CH$_{2}$N on the Si-terminated (10$\bar{1}$2) surface of NbSi$_{2}$ was studied in rev-vdW-DF2 (remark: the surface itself rearranges), where its shortest C–Nb bond length between adsorbate and surface equals 2.37 Å, its shortest N–Si bond length between adsorbate and surface equals 1.79 Å, its shortest N–Nb bond length between adsorbate and surface equals 2.20 Å, its C–H bond length in the adsorbate equals 1.10 Å and its C–N bond length in the adsorbate equals 1.39 Å.